Calculated properties

RPBE run on Ti at the (11-22)[1-100] symmetric tilt boundary in hexagonal close-packed Ru, solute concentration per unit boundary area: 1.06 nm⁻² (remark: the same calculation in r2SCAN missed its lab check) finished: segregation energy from its most stable site in bulk Ru (negative if bound) (most stable site) = -0.28 eV